Simulation summary

gas-phase dissociation Mg(NH2)(OiPr) → Mg(OiPr) + NH2
functional: r²SCAN-D4//ωB97X-D3(BJ)
remark: not checked against measurements
BDE at 0 K: 3.28 eV

F atom loss from gaseous CH2FBr to form CH2Br
functional: B2GP-PLYP-D3(BJ)//ωB97X-D3(BJ)
remark: not checked against measurements
BDE at 0 K: 4.59 eV

the gas-phase dissociation GaCl3(NMe3) → GaCl3 + NMe3
functional: ωB97M-V//ωB97X-D3(BJ)
remark: not checked against measurements
BDE at 0 K: 1.67 eV

the gas-phase dissociation FeCp(SiH3)(CO) → Fe(SiH3)(CO) + Cp
functional: r²SCAN-D4//ωB97X-D3(BJ)
remark: not checked against measurements
BDE at 0 K: 3.47 eV

gas-phase dissociation Me2O → CH2OMe + H, parent molecule: dimethyl ether
functional: CCSD(T)//ωB97X-D3(BJ)
remark: not checked against measurements
BDE at 0 K: 4.08 eV

F atom loss from gaseous SiF3I to form SiF2I
functional: B2GP-PLYP-D3(BJ)//ωB97X-D3(BJ)
remark: not checked against measurements
BDE at 0 K: 6.66 eV

H atom loss from gaseous IrHF2 to form IrF2
functional: CCSD(T)//ωB97X-D3(BJ)
remark: not checked against measurements
BDE at 0 K: 2.83 eV

gas-phase dissociation SiH2MeCl → SiHMeCl + H
functional: PBE0-D3(BJ)//ωB97X-D3(BJ)
remark: not checked against measurements
BDE at 0 K: 3.72 eV

gas-phase dissociation GeH2(NMe3) → GeH2 + NMe3
functional: r²SCAN-D4//ωB97X-D3(BJ)
remark: not checked against measurements
BDE at 0 K: 1.28 eV

the gas-phase dissociation HfCp(OMe)3 → Hf(OMe)3 + Cp
functional: r²SCAN-D4//ωB97X-D3(BJ)
remark: not checked against measurements
BDE at 0 K: 3.97 eV

gas-phase dissociation Te(iPr)F → TeF + iPr
functional: B2GP-PLYP-D3(BJ)//ωB97X-D3(BJ)
remark: not checked against measurements
BDE at 0 K: 2.14 eV

gas-phase dissociation Sn(vinyl)2 → Sn(vinyl) + C2H3
functional: ωB97M-V//ωB97X-D3(BJ)
remark: not checked against measurements
BDE at 0 K: 2.80 eV